formula & case & functional & remark & infrared intensity per cell for polarization perpendicular to the surface [km/mol] \\
\hline
α-cristobalite SiO2(101) with 4.9 single silanols per nm² & band of the Si-O stretch of OH bonded to Si (one mode per cell) at the reacting site after the step O-SiMe3* + MgCp2 → O-Mg(C5H5)* + Si(C5H5)Me3 (earlier: SiMe3(NMe2) binds at O-H and loses NMe2 as HNMe2), 1.6 nm² cell & rev-vdW-DF2 & not checked against measurements; the product may have lower forms & 54 \\